DFT-LDA gives AlN:Yb (4.17 cat%), layered hexagonal structure with the layers fixed flat (stress-free, one quasi-random Al46Yb2N48 cell) (remark: not checked against measurements) an energy relative to the wurtzite phase of 175.9 meV per formula unit.
r2SCAN meta-GGA predicts that an O atom (bonded to 2 In, 1 Ga and 1 Zn; 2.69 Å from the defect) at an O vacancy holding one H (charge -1; as H on metal; the missing O was bonded to 2 In and 2 Zn; nearest metals In at 2.0 Å, Zn at 2.0 Å, In at 2.5 Å, Zn at 2.8 Å and Ga at 3.6 Å) in amorphous InGaZnO4 (remark: not checked against measurements; a learned potential made the glass; it may ionize in a larger cell; metals trap two of the electrons, and in HSE06 such forms are almost never as stable as charge +1; without the cell's charged background, about 0.2 eV higher per unit of positive charge; with the core hole its sign may differ) has an initial-state O 1s binding-energy shift (relative to its element's mean in the defect-free film) of 0.07 eV and an initial-state O 1s binding-energy shift (relative to the same atom without the defect) of 0.06 eV.
rev-vdW-DF2 predicts that I in place of one Si atom in the top plane of the Si-terminated MnP-type RhSi(011) surface (axes b < a < c, I relaxes off the site) has a height of I above the clean surface's top atoms of 0.85 Å, a displacement of I from the lattice site of 0.85 Å, a distance from I to the nearest Rh of 2.74 Å, a distance from I to the nearest Si of 3.08 Å, a Bader charge of I of -0.03 e and a largest displacement of a host atom of 0.08 Å.
harmonic transition-state theory on r²SCAN+rVV10//rev-vdW-DF2 predicts that the reaction CH3NH* → CH2NH* + H* on Si-terminated TaSi2(10-12) (remark: the same calculation in rev-vdW-DF2 missed its lab check on barriers) has a log10 of the forward rate constant in s⁻¹ (200 °C) of -3.8, a log10 of the forward rate constant in s⁻¹ (300 °C) of -0.9 and a log10 of the forward rate constant in s⁻¹ (400 °C) of 1.1.
r2SCAN meta-GGA gives (Sr, Sn)-codoped w-GaN with Sr on 4.17% and Sn on 4.17% of cation sites (stress-free, one quasi-random Ga44Sr2Sn2N48 cell) (remark: the same calculation in r2SCAN+rVV10 missed its lab check) an optical permittivity perpendicular to c of 5.60 and an optical permittivity along c of 5.75.
PBE0-D3(BJ)//ωB97X-D3(BJ) gives the gas-phase dissociative electron attachment e⁻ + MoCl2(CO) → MoCl(CO) + Cl⁻ (remark: not checked against measurements; a ground state's spin is unsure) a thermochemical threshold energy at 0 K of 0.01 eV.
PBEsol on rescaled r²SCAN geometries predicts that N at a vacancy trap site in Ir (iridium) [No. 225] (vacancies in equilibrium, under 1 bar each of NH3 and H2, if no compound forms) (remark: not checked against measurements) has a log10 of the solubility in N atoms per host atom (100 °C) of -59.9, a log10 of the solubility in N atoms per host atom (400 °C) of -32.2 and a log10 of the solubility in N atoms per host atom (800 °C) of -19.2.
r²SCAN+rVV10 gives a free-standing (100) film of 6 cation layers cut from monoclinic (P21/c) ZrO2 (with 1 × (O replaced by NH) on each face per 28 Å² cell) (remark: not checked against measurements) a mean cation Bader charge in cation layer 1 (counted from the surface, mean of both faces) of 2.53 e, a mean cation Bader charge in cation layer 2 (counted from the surface, mean of both faces) of 2.62 e and a mean cation Bader charge in cation layer 3 (counted from the surface, mean of both faces) of 2.67 e.
r²SCAN+rVV10 gives SiH(NMe2)3 adsorbed on amorphous HfO2 with 6.7 OH per nm² (coverage 0.84 per nm², intact) (remark: one small patch, and a learned potential made the glass) a deformation energy of the surface of 0.12 eV, a deformation energy of the adsorbate of 0.11 eV, an interaction energy of the deformed adsorbate and surface of -1.47 eV and a nonlocal dispersion term of the adsorption energy of -0.70 eV.
PBE0-D3(BJ)/SMD//B3LYP-D4 gives hydrolysis of the Ge–O bond in the GeO2 cluster model GeCl3-OGeH3 by H2O in aqueous solution (3 further explicit waters, in pure water, associative path) (remark: this method missed its lab check; the change with temperature is unreliable; the vibrations don't confirm a saddle) a log10 of the Eyring rate per bond in s⁻¹ (80 °C, in pure water) of 5.2 and a log10 of the Eyring rate per bond in s⁻¹ (160 °C, in pure water) of 5.0.
rev-vdW-DF2 predicts that the reaction RhCl(CO)2* + B* → Rh(CO)2* + BCl* on Rh(111) precovered with 23.8 B per nm² (1.01 nm² cell) (remark: this method missed its lab check on clean surfaces' barriers; the layer has a lower arrangement that the search missed; the barrier may be too high, as the path starts above the reactants' lowest state; the surface itself rearranges; the layer rearranges into a lower form than its reference) has an energy of the transition state less that on the clean surface, both relative to the gas of 0.40 eV.
PBE0-D3(BJ)//ωB97X-D3(BJ) predicts that the gas-phase dissociative ionization e⁻ + SnF3(NH2) → SnF2(NH2)⁺ + F + 2 e⁻ (remark: not checked against measurements; a structure keeps a stray imaginary mode) has a thermochemical threshold energy at 0 K of 13.29 eV.
B3LYP-D4/C-PCM predicts that aqueous acid attack by H3O⁺ on cluster-modeled SiGe (GeH2(SiH3)-OH) with hydrolytic Ge-O bond rupture (3 further explicit waters, etchant at 1 mol/L, associative path) (remark: this method missed its lab check) has a Gibbs energy rise at 25 °C (between the two points that set ωB97M-V's barrier) of 31.7 kJ/mol.
B2GP-PLYP-D3(BJ)//ωB97X-D3(BJ) predicts that the gas-phase dissociative ionization e⁻ + SiMe2(OH)2 → SiMe2(OH) + OH⁺ + 2 e⁻ (remark: not checked against measurements) has a thermochemical threshold energy at 0 K of 18.62 eV.
transition-state theory on r²SCAN+rVV10 gives the reaction O-H* + ZrCp(NMe2)3 → O-Zr(C5H5)(NMe2)2* + HNMe2 (first ligand exchange) on hydroxylated α-Al2O3(0001), with 15.3 bridging OH per nm² (1.37 nm² cell) (remark: this method missed its lab check on barriers) a log10 of the rate constant of crossing the barrier in s⁻¹ (from the adsorbed state, 100 °C) of -0.6, a log10 of the rate constant of crossing the barrier in s⁻¹ (from the adsorbed state, 200 °C) of 2.2, a log10 of the rate constant of crossing the barrier in s⁻¹ (from the adsorbed state, 300 °C) of 4.1 and a log10 of the rate constant of crossing the barrier in s⁻¹ (from the adsorbed state, 400 °C) of 5.4.
transition-state theory on r²SCAN+rVV10 predicts that the ligand transfer F* + HCl → Cl* + HF, which hands Cl to a top Si atom (originally bonded to 3 O and 1 F) on α-cristobalite SiO2(101) at a surface fluorine density of 4.9 nm⁻² (1.63 nm² cell) (remark: this method missed its lab check on barriers) has a log10 of the rate of crossing the barrier in s⁻¹ (from the gas at 1 Torr, per free site, 150 °C) of -15.8, a log10 of the rate of crossing the barrier in s⁻¹ (from the gas at 1 Torr, per free site, 250 °C) of -12.3, a log10 of the rate of crossing the barrier in s⁻¹ (from the gas at 1 Torr, per free site, 350 °C) of -9.9, a log10 of the rate constant of crossing the barrier in s⁻¹ (from the adsorbed state, 150 °C) of -9.5, a log10 of the rate constant of crossing the barrier in s⁻¹ (from the adsorbed state, 250 °C) of -5.6 and a log10 of the rate constant of crossing the barrier in s⁻¹ (from the adsorbed state, 350 °C) of -3.0.
LAK on r²SCAN geometries predicts that a Zn atom (bonded to 4 O; to 5 O without the defect; 2.01 Å from the defect) at an O vacancy (charge +2; the missing O was bonded to 1 Ga and 3 Zn; nearest metals Zn at 2.0 Å, Zn at 2.5 Å, Zn at 2.7 Å, Ga at 2.8 Å and Ga at 3.1 Å) in amorphous multicomponent oxide with In, Ga and Zn cations in a mole ratio of 1:3:6 (remark: such values missed their lab check; a learned potential made the glass; includes a lasting rearrangement of the glass) has a quadrupole coupling C_Q of ⁶⁷Zn of -14.3 MHz.
harmonic transition-state theory on r²SCAN+rVV10//rev-vdW-DF2 predicts that Al(N(CH3)3)(ads) → Al(ads) + N(CH3)3(ads) on Co(0001) (remark: the same calculation in rev-vdW-DF2 missed its lab check on barriers) has a log10 of the forward rate constant in s⁻¹ (200 °C) of 2.7, a log10 of the forward rate constant in s⁻¹ (300 °C) of 4.6, a log10 of the forward rate constant in s⁻¹ (400 °C) of 5.9 and a log10 of the backward rate constant in s⁻¹ (300 °C, per site at unit coverages) of 8.2.
RPBE//rev-vdW-DF2 gives NH3* dissociation to NH2* + H* on (CH3)3CN/Mo(110) with 2.9 (CH3)3CN species/nm² (1.75 nm² cell) (remark: any barrier to entering the layer is left out) an energy of the transition state relative to the gas-phase reactant of 0.64 eV.
r²SCAN-D4//ωB97X-D3(BJ) gives the gas-phase dissociative electron attachment e⁻ + Zr(vinyl)Cl3 → ZrCl3⁻ + C2H3 (remark: not checked against measurements; a ground state's spin is unsure) a thermochemical threshold energy at 0 K of 1.94 eV.
B2GP-PLYP-D3(BJ)//ωB97X-D3(BJ) gives the gas-phase ion-pair formation e⁻ + MoCp(CO)3 → Mo(CO)3⁺ + Cp⁻ + e⁻ (remark: not checked against measurements) a thermochemical threshold energy at 0 K of 10.46 eV.
r²SCAN+rVV10 predicts that a surface W atom (bonded to H and 10 W, and to Si of the adsorbate; level with the adsorbate-free surface's top heavy atom; one of 2 alike) beside reacted SiH3(NiPr2) (split into C6H16NSi (on W) and H (on W)) on bare W(110) slab (coverage 0.88 per nm²) (remark: other products may be lower) has a bond length W-H of 1.82 Å, a shortest bond length W-W of 2.71 Å, a longest bond length W-W of 3.18 Å and a bond length W-Si (to the adsorbate) of 2.55 Å.
PBE0-D3(BJ)//ωB97X-D3(BJ) gives the gas-phase dissociative ionization e⁻ + Hf(OtBu)2 → Hf(OtBu) + OtBu⁺ (rearranged) + 2 e⁻ (remark: not checked against measurements) a thermochemical threshold energy at 0 K of 11.05 eV.
r2SCAN meta-GGA gives Al on Ti's site in rutile TiO2 [P42/mnm] (charge -1) a Bader charge of O (mean over 6 atoms 1.9 Å from the defect's centre) of -1.27 e, a Bader charge of Ti (mean over 2 atoms 2.9 Å from the defect's centre) of 2.34 e, a Bader charge of O (mean over 4 atoms 3.5 Å from the defect's centre) of -1.17 e, a Bader charge of Ti (mean over 3 atoms 3.5 Å from the defect's centre) of 2.33 e and a Bader charge of O (mean over 2 atoms 5.4 Å from the defect's centre) of -1.17 e.
r²SCAN ΔSCF predicts that a fluorine-for-arsenic substitution in GaAs (gallium(III) arsenide) (charge +2, atom: Ga with 1 F at 2.06 Å and 3 As at 2.42 to 2.49 Å, 2.1 Å from the defect) (remark: such values missed their lab check, which had only other elements; one k-point can split like atoms by about 0.3 eV) has a core-level Ga 2p binding-energy shift (relative to the perfect crystal) of 0.99 eV, an initial-state part of the Ga 2p shift (relative to the perfect crystal) of 0.77 eV and a final-state (screening) part of the Ga 2p shift (relative to the perfect crystal) of 0.22 eV.
ωB97M-V without VV10//ωB97X-D3(BJ) gives gaseous Ru(Me-amd)2(CO)2 (name: dicarbonylbis(N,N'-dimethylacetamidinato)ruthenium) (remark: not checked against measurements) a mean static electronic polarizability of 29.0 Å³.
DD-RSH-CAM predicts that W on C's site in 3C-SiC [F-43m] (remark: spin-orbit coupling matters here, and is left out; less sure for a partly filled d or f shell) has a transition level above valence band (+2/+1) of 1.50 eV, a transition level below conduction band (+2/+1) of 0.95 eV, a transition level above valence band (+1/0) of 2.00 eV and a transition level below conduction band (+1/0) of 0.45 eV. Measurements on SiC (4H, P63mc) find a defect level below the conduction band of 1.45 eV (for W, deep donor (+/0), approximate optical photoionization threshold, photo-induced absorption threshold).
ωB97X-D3(BJ) gives gaseous C2F⁻ (singlet, anion of: fluoroethynyl radical) a zero-point energy of 0.231 eV.
ωB97M-V//ωB97X-D3(BJ) gives the unimolecular decomposition of isolated Zr(SH)⁺ to SH and Zr⁺ (remark: not checked against measurements; an atom's spin-orbit lowering may be too small) a dissociation energy at 0 K of 3.67 eV.
transition-state theory on r²SCAN+rVV10 gives the etch step (*O)2(*SiH)SiF + HF(g) + H2O(g) → (*O)(*SiH)SiF2 + *OH + H2O(g) (HF breaking the Si-O back bond, with H2O as the proton's relay; O inserted in two of its back bonds) on Si(100)-(2×1), with one H on each dimer atom (1.18 nm² cell) (remark: this method missed its lab check on barriers) a log10 of the rate constant of crossing the barrier in s⁻¹ (from the adsorbed state, 25 °C) of 0.3, a log10 of the rate constant of crossing the barrier in s⁻¹ (from the adsorbed state, 250 °C) of 5.0 and a log10 of the rate constant of crossing the barrier in s⁻¹ (from the adsorbed state, 600 °C) of 7.5.
RPBE ΔSCF on r²SCAN+rVV10 geometries gives a surface Ru atom (bonded to 6 Al and 4 Ru, and to O and Ru of the adsorbate; 0.1 Å below the adsorbate-free surface's top heavy atom; one of 2 alike) beside reacted RuO4 (split into O2Ru (on Al and Ru) and 2 × O (on Al and Ru)) on pristine RuAl (110) facet (coverage 1.00 per nm²) (remark: its lab check passed, but had no case like this; other products may be lower) a core-level Ru 3d5/2 binding-energy shift (relative to the substrate's own line) of 0.32 eV.
r2SCAN meta-GGA predicts that an O atom (bonded to 3 Zn; 2.51 Å from the defect) at interstitial H (charge -1; as H on metal; nearest metals Zn at 1.5 Å, Zn at 1.9 Å, Zn at 2.3 Å, In at 2.7 Å and Zn at 3.3 Å) in amorphous multicomponent oxide with In, Ga and Zn cations in a mole ratio of 2:1:2 (remark: not checked against measurements; a learned potential made the glass; usually not the lowest form at this charge; includes a lasting rearrangement of the glass; without the cell's charged background, about 0.2 eV higher per unit of positive charge; with the core hole its sign may differ) has an initial-state O 1s binding-energy shift (relative to its element's mean in the defect-free film) of -0.62 eV and an initial-state O 1s binding-energy shift (relative to the same atom without the defect) of -0.10 eV.